Calculations on GeO2 (I41/amd) with PBEsol yield a density of 5.508 g/cm³, a mean distance to the nearest neighbour of 1.878 Å, a lattice constant a of 3.722 Å, a lattice constant c of 9.106 Å and a shortest distance from Ge to another atom of 1.878 Å. Measurements on GeO2 (tetragonal, P42/mnm) find a density of 6.3 g/cm³.
Calculations on Pb4C3Ge (P-4m2, tetragonal) with PBEsol yield a density of 9.067 g/cm³, a mean distance to the nearest neighbour of 2.365 Å, a lattice constant a of 3.841 Å, a lattice constant c of 11.63 Å and a mean distance from the Pb site to its first shell of neighbours of 2.319 Å.